Task: estimate the GGA-PBEsol result for a ruthenium-on-cobalt substitution in tetragonal Fe6CoNi5 (P4/mmm, #123) (sublattice concentration 1/4).
Answer: substitution energy 0.52 eV

Q: What does HSE give for a lithium-on-palladium substitution in cubic ErPdCu4 (F-43m, #216) (sublattice concentration 1/4) (remark: doubtful: it includes the strain energy of another functional's geometry)?
A: The substitution energy is -8.99 eV.

Task: estimate the GGA-PBEsol result for a palladium-on-nickel substitution in cubic MgIrNiGa (F-43m, #216) (sublattice concentration 1/8).
Answer: substitution energy -0.68 eV

Q: What does DFT-LDA give for a zinc-on-gold substitution (next to 6 Al and 3 Sc) in hexagonal ScAuAl (P-62c, #190) (sublattice concentration 1/12) (remark: doubtful: it includes the strain energy of another functional's geometry)?
A: The substitution energy is 1.13 eV.

Q: What does DFT-LDA give for a lead-on-manganese substitution in B2 NiMn (Pm-3m, #221) (sublattice concentration 1/16) (remark: doubtful: it includes the strain energy of another functional's geometry)?
A: The substitution energy is 0.39 eV.

Task: estimate the DFT-LDA result for Fe substituting for Ta in TaMoS4 (R3m) (1 in 4) (remark: doubtful: it includes the strain energy of another functional's geometry).
Answer: substitution energy 1.39 eV

Task: estimate the r²SCAN result for an arsenic-on-sulfur substitution in a sheet of Re2SSeTe2 (sublattice concentration 1/6).
Answer: substitution energy 1.42 eV

Task: estimate the rev-vdW-DF2 result for a sodium-on-hafnium substitution in trigonal HfZrSn (P31m, #157) (sublattice concentration 1/9) (remark: doubtful: it includes the strain energy of another functional's geometry).
Answer: substitution energy 1.42 eV